| compound | symmetry | case | functional | remark | E_f [eV] |
|---|---|---|---|---|---|
| TiW2MoAl12 | Pmm2 | neutral O interstitial, 32-atom cell, from the pure elements | PBEsol | - | -1.52 |
| TaW3S7Se | Cm | neutral W interstitial, 24-atom cell, from the pure elements | SG4 | doubtful: it includes the strain energy of another functional's geometry | 1.46 |
| tetragonal Ru-Cu-Al compound Ru2CuAl3 | #129 | neutral B at an interstitial site, 24-atom cell, from the pure elements | HSE06 | doubtful: it includes the strain energy of another functional's geometry | 3.37 |
| tetragonal Ge11Si | #115 | neutral Si-site vacancy, 48-atom cell, Ge-rich | PBEsol | - | 2.27 |